Computed values

Within rigid-ion Morse (force field), SnSi2O6 in C222 (-1.6% biaxial strain in the (001) plane) is found to have a strain energy per atom of 2.604 meV atom⁻¹ and a mean in-plane stress σ_∥ (positive = tensile) of -1.562 GPa.

Within PET-OMAD-S (machine-learned potential), TiSiC2 in R3m, #160 (uniaxially strained by +1.2% along [0001]) is found to have a strain energy per atom of 1.689 meV atom⁻¹ and a uniaxial tensile stress (negative in compression) of 3.735 GPa.

Within DFT-PBEsol, Sr2NbTiO6 in P4/mmm (-3% biaxial strain in the (110) plane) is found to have a strain energy per atom of 26.40 meV atom⁻¹ and a mean in-plane stress σ_∥ (positive = tensile) of -11.71 GPa.

InGaS3 in R3c (+3% biaxial strain in the (0001) plane, other dimensions held) was studied in SevenNet-l3i5+D3(BJ) (machine-learned potential), where its strain energy per atom equals 20.27 meV atom⁻¹ and its mean in-plane stress σ_∥ (positive = tensile) equals 4.815 GPa.

B4SbP3 in P-43m, #215 (ε_biax = +2% in the (110) plane) was studied in PET-OMat-S (machine-learned potential), where its strain energy per atom equals 10.71 meV atom⁻¹ and its mean in-plane stress σ_∥ (positive = tensile) equals 6.276 GPa.

Within DFT-PBEsol, zinc-blende CdTe in F-43m (-0.75% biaxial strain in the (001) plane) is found to have a strain energy per atom of 0.498 meV atom⁻¹ and a mean in-plane stress σ_∥ (positive = tensile) of -0.321 GPa.

Nb6As5P in C2, #5 (ε_biax = +3% in the (001) plane) was studied in DFT-PBE, where its strain energy per atom equals 33.54 meV atom⁻¹ and its mean in-plane stress σ_∥ (positive = tensile) equals 9.796 GPa.

Within DFT-PBE, HfTiN2 in P4/mmm (+2% biaxial strain in the (001) plane) (remark: doubtful) is found to have a strain energy per atom of 14.29 meV atom⁻¹.

HgZnTe2 in R3m, #160 (+1.5% [1-100]/[0001] shear strain) was studied in MACE-MPA-0 (machine-learned potential), where its strain energy per atom equals 0.341 meV atom⁻¹ and its tangential stress equals 0.219 GPa.

Al2AsSb in R3m, #160 (ε_biax = -0.8% in the (0001) plane) was studied in PBE+D3 (remark: doubtful: it includes the strain energy of another functional's geometry), where its strain energy per atom equals -1.011 meV atom⁻¹.

Within PET-MAD-S 1.6 (machine-learned potential), TaNbMoSi6 in P2, #3 (uniaxially strained by +2% along [001]) is found to have a strain energy per atom of 5.562 meV atom⁻¹ and a uniaxial tensile stress (negative in compression) of 6.307 GPa.

CrPtO2 in C2/m, #12 (ε_biax = -1% in the (010) plane) was studied in CHGNet 0.3.0 (machine-learned potential) (remark: doubtful), where its strain energy per atom equals 1.660 meV atom⁻¹ and its mean in-plane stress σ_∥ (positive = tensile) equals -2.325 GPa.

Sb2Se2Te in R-3m (+3% biaxial strain in the (0001) plane) was studied in DFT (LDA), where its strain energy per atom equals 12.17 meV atom⁻¹ and its mean in-plane stress σ_∥ (positive = tensile) equals 2.319 GPa.

Within MACE-MPA-0 (machine-learned potential), ScHf2Nb in Pmm2, #25 (ε_biax = +1.5% in the (001) plane) is found to have a strain energy per atom of 4.860 meV atom⁻¹ and a mean in-plane stress σ_∥ (positive = tensile) of 2.414 GPa.

Within DFT-PBEsol, Al4PSb3 in Pmm2 (+2% biaxial strain in the (001) plane, other dimensions held) is found to have a strain energy per atom of 8.497 meV atom⁻¹ and a mean in-plane stress σ_∥ (positive = tensile) of 2.476 GPa.

Within DFT-PBE, a 2D form of In2SeS (uniaxial Δa/a_0 = +1.2%, with a the shortest lattice vector) is found to have a strain energy per atom of 0.534 meV atom⁻¹ and a 2D uniaxial stress σ (positive in tension) of 0.584 N/m.